Computed values

trigonal Al [#164]
functional: r²SCAN
ΔE_f: 0.05 eV atom⁻¹

tetragonal Gd2CrSiO8 [#119]
functional: HSE06
computed E_g: 2.30 eV

Rb2PdTeO5 [Cmcm]
functional: r²SCAN
density: 5.73 g/cm^3
energy above the convex hull of competing phases: 1 meV/atom
cohesive energy E_c: 3.76 eV atom⁻¹

tetragonal CdAl2P4H4 [#82]
functional: HSEsol
ΔE_f: -0.29 eV atom⁻¹